First-principles data

At the DFT-HSE06 level, the (N_O–V_Al) defect complex in corundum (Al2O3) (charge -3, spin 1/2, about C1 symmetry, nucleus: Al with 6 O at 1.91 to 1.92 Å, part of the defect, 3.71 Å from the atom with the most spin) (remark: the isotropic part lacks core polarization) shows a principal ²⁷Al hyperfine value (smallest in size) of 0.51 MHz, a principal ²⁷Al hyperfine value (middle in size) of -0.73 MHz and a principal ²⁷Al hyperfine value (largest in size) of -0.74 MHz.